Cl adatom on clean Ir(111) (coverage of 0.98 nm⁻²) was studied in RPBE, where its min. d(Cl–Ir), adsorbate Cl to surface Ir equals 2.53 Å.